Cd2HgS3 (space group P3m1) by PET-OMAD-S (machine-learned potential) => arithmetic mean of the Voigt and Reuss shear moduli 16.07 GPa, VRH Young's modulus 44.25 GPa, elastic stiffness c11 87.05 GPa, elastic stiffness c12 48.90 GPa, elastic stiffness c13 43.48 GPa, elastic stiffness c33 91.84 GPa
Pd2PtNi9 (space group P4/mmm, #123) by MACE-MPA-0 (machine-learned potential) => wavenumber of the lowest-lying optical phonon at the Brillouin zone centre (negative if imaginary) 86.63 cm^-1
Ti2FeAuCo2Al2 (space group P-4m2, #115), (001) biaxial strain, ε = -0.75% by DFT-PBEsol => cell length a 3.980 angstrom, unit-cell edge length c 6.522 angstrom, calculated density 8.364 g/cm^3, ⟨dNN⟩ 2.521 angstrom, shortest Al–neighbor distance in the first coordination shell 2.511 angstrom, longest Al–X distance (X = first-shell neighbor) 2.989 angstrom
Cr2Fe (space group Fmmm, #69) by PET-OMat-S (machine-learned potential) => arithmetic mean of the Voigt and Reuss shear moduli 99.16 GPa, VRH Young's modulus 248.0 GPa, polycrystalline Poisson's ratio ν (Hill average) 0.251, longitudinal sound speed in the polycrystalline material 6.208 km s⁻¹, transverse sound velocity vt of the polycrystalline aggregate 3.582 km s⁻¹, Debye characteristic temperature from elastic data 525.3 K
CsLi2Cl3 (space group P-4m2, #115) by r2SCAN+SOC => average volume per atom 25.3 Å^3/atom
Fe3Zn (space group Fm-3m, #225) by DFT-r2SCAN => average volume per atom 12.3 Å^3/atom
CaSc2Ni (space group P4/mmm, #123) by PBEsol+DMFT => largest paramagnetic-state d-shell local moment at long times 0.085 μB, largest instantaneous d-shell magnetic moment 1.028 μB, quasiparticle mass enhancement factor m*/mb 1.068
ZnAc2O4 (space group I4/mmm, #139), (001) biaxial strain, ε = +0.5% by DFT-r2SCAN => harmonic mean of the directional hole effective masses 0.707 m_e, E_strained − E_unstrained 0.495 meV per atom, average in-plane stress (tensile positive) 1.185 GPa
InB4P2As3 (space group Imm2, #44) by DFT-r2SCAN => E_form -0.05 eV/atom
C6H8I2N2Ni (space group P2/c) by rSCAN => average electron effective mass 1.94 m_e
Sr2ZrSnO6 (space group P4/mmm, #123) by MACE-MPA-0 (machine-learned potential) => average volume per atom 14.3 Å^3/atom
C2H2N2S2 (space group Pbca) by r2SCAN+D3(BJ) (remark: without LO-TO splitting) => highest Γ-point phonon frequency 3191 cm^-1